{"formula": "Sc3NiC4", "sg": "Immm", "xc": "r2SCAN", "mean imaginary relative permittivity ε″ due to interband transitions in the 800–2500 nm range": 25.4, "spectrally averaged (700–1350 nm) volume-normalised absorption of a small nanosphere in water [μm² per μm³]": 7.4, "spectrally averaged (400–700 nm) volume-normalised absorption of a small nanosphere in water [μm² per μm³]": 16.3}
{"formula": "Ta₅W₂", "sg": "R3̄m, rhombohedral", "xc": "r2SCAN", "mean imaginary relative permittivity ε″ due to interband transitions in the 800–2500 nm range": 37.2, "spectrally averaged (700–1350 nm) volume-normalised absorption of a small nanosphere in water [μm² per μm³]": 5.5, "spectrally averaged (400–700 nm) volume-normalised absorption of a small nanosphere in water [μm² per μm³]": 14.0}